Calculated properties

With GGA-PBEsol, we obtain for randomly distributed Mo vacancies in trimolybdenum silicide (Mo$_{3}$Si) (space group Pm$\bar{3}$n) (6.2 defects per 100 lattice sites, i.e. 8% of the Mo sublattice) a density of states at the Fermi level of 0.55 states/(eV atom).

Calculations on an unsupported nanowire of diameter 1.65 nm with its axis along [100], made of tungsten disilicide (WSi$_{2}$) (space group I4/mmm) (modeled as a periodic W$_{17}$Si$_{34}$ cell of 51 atoms) with r²SCAN (remark: magnetic here, unlike the bulk, perhaps spuriously; functionals differ widely on its moments) yield a density of states at the Fermi level of 0.385 states/(eV atom).

Calculations on a-Al$_{5}$W (formed by rapid cooling of the melt) with GGA-PBEsol (remark: a learned potential made the glass) yield a density of states at the Fermi level of 0.40 states/(eV atom) and an energy above the P6322 crystal of 0.198 eV/atom.

Calculations on antisite mixing between the sublattices of Mo$_{3}$Al$_{8}$ (space group C2/m) (LRO parameter 0.01, ordered = 1, random = 0) with r2SCAN on PBEsol geometries (remark: a cell changed shape, which a film might not allow) yield a density of states at the Fermi level of 0.49 states/(eV atom) and an energy above the perfect crystal of 0.275 eV/atom.